Q: What does SOGGA give for ordered BaCoSi₀.₅Ge₀.₅ in Imma (remark: doubtful: it includes the strain energy of another functional's geometry)?
A: The enthalpy of mixing ΔH_mix from the P4/nmm end members BaCoSi and BaCoGe is 0.244 meV atom⁻¹.